Simulation summary

At the TPSS level, cubic Sn2MgTeO6 (Fm-3m) (with the lattice vectors of MgPb2TeO6) shows a mean electron mass of 0.48 m_e.

At the PBE+D3 level, LiAgClBr (P4/mmm) shows a mean electron mass of 0.28 m_e.

According to rSCAN, β-silicon nitride (under an applied pressure of 10 GPa) has a mean electron mass of 0.49 m_e. As measured, Si3N4 (amorphous) has an electron mass of 0.5 m_e (film, approximate value).

According to rev-vdW-DF2, WMo3O12 (Pm) (-2.4% uniaxial strain along [100]) has a mean electron mass of 0.60 m_e.

According to LDA, monoclinic SnGeSSe (Pm) (biaxially strained by -1.5% in the (001) plane) has a mean electron mass of 0.41 m_e.

According to r²SCAN, monoclinic CSi2O6 (C2) has a mean electron mass of 0.52 m_e.

At the r²SCAN level, rhombohedral copper chromium disulfide (R-3m) shows a mean electron mass of 0.68 m_e.

At the r²SCAN level, orthorhombic PbAg2GeO4 (Ama2) shows a mean electron mass of 0.98 m_e.

According to PW91, CuAu-ordered GaAs0.5P0.5 (biaxially strained by -3% in the (001) plane) has a mean electron mass of 0.06 m_e.

According to PBE, monoclinic Ge3Hf3N8 (Pm) has a mean electron mass of 0.29 m_e.

At the GFN1-xTB (tight binding) level, WMoSSe3 (Pmn21) (+0.5% biaxial strain in the (010) plane) shows a mean electron mass of 0.80 m_e.

According to r²SCAN, orthorhombic ordered Ge0.75Si0.25O2 (Cmmm) (biaxially strained by +0.5% in the (100) plane) has a mean electron mass of 0.30 m_e.

At the PBEsol level, tetragonal sodium bismuth sulfide (I41/amd) (biaxially strained by +1% in the (001) plane) shows a mean electron mass of 0.15 m_e.

According to r²SCAN, rhombohedral AlGa5N6 (R3) (ε_[0001] = +1%, uniaxial) has a mean electron mass of 0.20 m_e.

According to PBEsol+D3, In2AlP3 (I-4m2) has a mean electron mass of 0.09 m_e.

At the rev-vdW-DF2 level, monoclinic NiPO3 (C2/m) (remark: doubtful) shows a mean electron mass of 4.97 m_e.

According to LDA, spinel CdY2S4 (Fd-3m) ((001) in-plane biaxial strain of +1%, no out-of-plane cell relaxation) (remark: doubtful: the differences between the cells may be largely numerical noise or rounding) has a mean electron mass of 0.20 m_e.

According to PBE, B1 sodium bromide (under an applied pressure of 1.5 GPa) has a mean electron mass of 0.31 m_e.

At the LDA level, Mg2Bi2O7 (C2/m) shows a mean electron mass of 0.20 m_e.

At the PBEsol level, Cs2Au2Br3Cl3 (Fmm2) shows a mean electron mass of 0.13 m_e.

According to PBEsol, tetragonal YLaMgO4 (I4mm) has a mean electron mass of 0.53 m_e.

According to PBEsol, rhombohedral ordered Ga0.2Al0.8As (R3m) has a mean electron mass of 0.10 m_e.

At the r²SCAN level, rhombohedral potassium lutetium sulfide (R-3m) (under an applied pressure of 0.5 GPa) shows a mean electron mass of 0.51 m_e.

At the r2SCAN+D3(BJ)-ATM level, KNbO3 (P4mm) (remark: doubtful) shows a mean electron mass of 0.43 m_e.

At the PBEsol level, rhombohedral ordered Ge0.2Si0.8 (R3m) shows a mean electron mass of 0.26 m_e.

According to r²SCAN, cubic sodium hexafluoroindate (Fm-3m) has a mean electron mass of 0.58 m_e.

At the PBE level, rhombohedral ordered AlP0.5As0.5 (R3m) shows a mean electron mass of 0.33 m_e.

According to PBE, Li8HfO6 (R-3) (+1% biaxial strain in the (0001) plane) (remark: doubtful) has a mean electron mass of 1.58 m_e.

According to PBE, rhombohedral Au3Rb3Sb2 (R-3m) (ε_[0001] = -1.5%, uniaxial) has a mean electron mass of 0.39 m_e.

At the GFN1-xTB (tight binding) level, SnSi7C8 (Pm) (+6.75% shear strain between [010] and [001]) shows a mean electron mass of 0.58 m_e.

According to PBEsol, PbSc2ZrO6 (I-42m) has a mean electron mass of 1.51 m_e.

At the MS2 level, cubic In3BP4 (P-43m) shows a mean electron mass of 0.27 m_e.